r2SCAN predicts that Ni2In-type MnFeGe (P63/mmc) has a density of electronic states g(E) within roughly 0.2 eV on either side of the Fermi level of 0.902 states/eV per atom, a spin polarization around the Fermi energy of -61.48 % and a highest spin magnetic moment among all atomic sites of 3.580 μ_B.
SCAN+rVV10 gives Al1 Au1 Cu2 (P4/mmm) (lattice fixed to that of PdCu2Al) a density of electronic states g(E) within roughly 0.2 eV on either side of the Fermi level of 0.275 states/eV per atom and a Fermi-surface average of v_F of 10.87 10⁵ m/s.
r2SCAN+D4 predicts that Au3PO4 (I-42m) has a density of electronic states g(E) within roughly 0.2 eV on either side of the Fermi level of 0.278 states/eV per atom.
PBEsol predicts that Co4 Pt1 Ti1 (F-43m) (under biaxial strain of -1% in the (111) plane) has a density of electronic states g(E) within roughly 0.2 eV on either side of the Fermi level of 1.507 states/eV per atom, a spin polarization around the Fermi energy of -69.20 %, a highest spin magnetic moment among all atomic sites of 1.420 μ_B, a magnetocrystalline anisotropy energy (positive for an easy axis) of 0.064 meV atom⁻¹, a magneto-crystalline anisotropy energy (MAE) per volume (positive values favour an easy axis) of 0.876 MJ/m³ and an orbital magnetic moment of the most magnetic element of 0.050 μ_B.
WC gives Au1 Mn2 Ru1 Sb2 (P-4m2) (+3% uniaxial strain parallel to [110]) a density of electronic states g(E) within roughly 0.2 eV on either side of the Fermi level of 0.507 states/eV per atom, a spin polarization around the Fermi energy of 54.48 % and a highest spin magnetic moment among all atomic sites of 3.607 μ_B.
PBEsol gives V5Se4 (I4/m) (+2.25% biaxial strain in the (001) plane, other dimensions held) (remark: doubtful: the average over energy may be far from the value at the Fermi level itself, and can even change the other way) a density of electronic states g(E) within roughly 0.2 eV on either side of the Fermi level of 0.726 states/eV per atom.
r2SCAN+rVV10 gives F1 Mn1 Te5 (P-1) a density of electronic states g(E) within roughly 0.2 eV on either side of the Fermi level of 0.296 states/eV per atom, a spin polarization around the Fermi energy of 43.64 % and a highest spin magnetic moment among all atomic sites of 4.267 μ_B.
r2SCAN gives Hf2ZrVMn2Si4 (Cm) (remark: doubtful: the average over energy may be far from the value at the Fermi level itself, and can even change the other way) a density of electronic states g(E) within roughly 0.2 eV on either side of the Fermi level of 0.625 states/eV per atom.